Crystal & System & Theory & Remark & Result \\
\hline
Ru(acac)2(CO)$_{2}$* ⟶ Ru(CH$_{3}$C(O)CHC(CH$_{2}$)O)(acac)(CO)$_{2}$* + H* over Ru(10-15) at a precoverage of 5.9 Si nm⁻² & 1.69 nm² cell, acac: acetylacetonate & harmonic transition-state theory on optB88-vdW//rev-vdW-DF2 & the same calculation in rev-vdW-DF2 missed its lab check on clean surfaces' barriers; may be too fast, as any rise to the separated fragments isn't counted & decadic logarithm of the forward rate coefficient in s⁻¹ at 200 °C 8.2; decadic logarithm of the forward rate coefficient in s⁻¹ at 300 °C 8.8; decadic logarithm of the forward rate coefficient in s⁻¹ at 400 °C 9.3; log10 of the probability of reaction per surface impingement from the gas at 300 °C 0.0 \\
reaction chd* → cyclo[CH2CHCHCHCHCH]* + H* on Mo(110) precovered with 2.3 acac per nm² & 1.75 nm² cell, acac: acetylacetonate, chd: 1,3-cyclohexadiene & harmonic transition-state theory on optB88-vdW//rev-vdW-DF2 & the same calculation in rev-vdW-DF2 missed its lab check on clean surfaces' barriers; the layer has a lower arrangement that the search missed; may be too fast, as any rise to the separated fragments isn't counted & decadic logarithm of the forward rate coefficient in s⁻¹ at 200 °C 11.2; decadic logarithm of the forward rate coefficient in s⁻¹ at 300 °C 11.6; decadic logarithm of the forward rate coefficient in s⁻¹ at 400 °C 11.8 \\
Ir(acac)2* → Ir(CH$_{3}$C(O)CHC(CH$_{2}$)O)(acac)* + H* on Ir(100) & acac: acetylacetonate & harmonic transition-state theory on optB88-vdW//rev-vdW-DF2 & the same calculation in rev-vdW-DF2 missed its lab check on barriers; the barrier may be far too high, as the path may not begin at the reactant's lowest pose & decadic logarithm of the forward rate coefficient in s⁻¹ at 200 °C 2.1; decadic logarithm of the forward rate coefficient in s⁻¹ at 300 °C 3.7; decadic logarithm of the forward rate coefficient in s⁻¹ at 400 °C 4.8; log10(k$_{rev}$/s⁻¹) at 300 °C, per site at unit coverages -1.4 \\
reaction Rh(EtCp)(chd)* → Rh(EtCp)* + chd* on Rh(100) & chd: 1,3-cyclohexadiene & harmonic transition-state theory on RPBE//rev-vdW-DF2 & the path may rise further; only an estimate, as no saddle converged; the reactant is unbound in this method, so this means little & decadic logarithm of the forward rate coefficient in s⁻¹ at 200 °C 9.7; decadic logarithm of the forward rate coefficient in s⁻¹ at 300 °C 10.2; decadic logarithm of the forward rate coefficient in s⁻¹ at 400 °C 10.5 \\